Computed values

compound & space group & method & result \\
\hline
tetragonal BaSc$_2$Bi$_2$S & P4/mmm & r2SCAN+rVV10 & Bi 6p orbital occupancy per atom 4.1; centre of gravity of the occupied Bi 6p states with respect to the Fermi energy -2.70 eV; S 3p orbital occupancy per atom 4.8; centre of gravity of the occupied S 3p states with respect to the Fermi energy -5.36 eV \\
PtCuAu2 & P4mm & r2SCAN & lightness (L*) 83; redness (a*) 0.00; b* (CIELAB color) 6; C*$_{ab}$ 6 \\
orthorhombic Y$_3$Pd$_4$Si$_4$ & Immm & r2SCAN & average net Bader charge per Y atom 1.79 e; average net Bader charge per Pd atom -1.15 e; average net Bader charge per Si atom -0.19 e \\
orthorhombic Ca$_3$Pt$_3$Cu & Cmcm & r2SCAN & unscreened plasma frequency 3.68 eV; √⟨v_F²⟩ 5.45 ×10⁵ m/s; ρλ 20.9 ×10⁻¹⁶ Ω m²; minimum plasma frequency 3.33 eV; ω$_p$,max 4.26 eV; resistivity scaling figure of merit ρλ for the best axis 15.7 ×10⁻¹⁶ Ω m² \\
hexagonal Hf$_2$CrB$_6$ & P6/mmm & r2SCAN & saturation magnetic polarisation J$_s$ 0.31 T; spin polarisation at the Fermi level 48 % \\
orthorhombic Y$_2$CuGa$_3$ & Fmmm & r2SCAN & C$_{abs}$/V of a small sphere in water (400–700 nm) 19 μm²/μm³; C$_{abs}$/V of a small sphere in water (700–1350 nm) 6.6 μm²/μm³ \\
AgIn3P2Te2 & P-4m2 & HSE06 & calculated energy band gap 0.7 eV \\
tetragonal Hg$_2$CdF$_6$ & P4$_2$/mnm & r2SCAN & nearest-neighbour Cd–F distance 2.21 Å; nearest-neighbour Hg–F distance 2.26 Å \\
monoclinic Mn$_2$PdO$_6$ & C2/m & r2SCAN+U+rVV10 shifted to the HSE06 gap & refractive index at 40° from [001] at a wavelength of 589 nm 2.32; index of refraction for b-polarized light (589 nm) 2.96; n (λ = 589 nm, E at 48° to a) 3.01 \\
BaAgAuGa2 & Imm2 & r2SCAN & C44 32.6 GPa; C55 22.6 GPa; C66 11.9 GPa \\
monoclinic PbFeP$_2$O$_7$ & P2$_1$/c & r2SCAN+U & heat of formation -2.2 eV per atom \\
monoclinic RaCl$_4$ & C2/m & r2SCAN+rVV10 & electron band mass 2.80 m₀ \\
orthorhombic NaCd$_2$AlF$_8$ & Cmmm & r2SCAN & nearest-neighbour Al–F distance 1.80 Å; nearest-neighbour Na–F distance 2.12 Å; nearest-neighbour Cd–F distance 2.18 Å \\
rhombohedral MgGa$_2$HfO$_6$ & R3 & r2SCAN & Hf quadrupolar coupling constant C$_Q$ (absolute value) 1501 MHz; highest NQR transition frequency for Hf 322 MHz \\
orthorhombic Cs$_2$WSe$_4$ & Pnma & r2SCAN+rVV10 & electron DOS effective mass 1.3 m₀; 300 K effective density of conduction-band states N$_C$ 3.5e+19 cm⁻³; energy separation between the two lowest conduction bands 0.05 eV; hole effective mass 1.6 m₀; hole DOS mass m$_{dh}$ 2.6 m₀; effective density of states in the valence band at room temperature 1e+20 cm⁻³ \\
cubic Zr$_3$TiO & Pm$\bar{3}$m & r2SCAN & average net Bader charge per Zr atom 0.50 e; average net Bader charge per Ti atom 0.06 e; average net Bader charge per O atom -1.57 e \\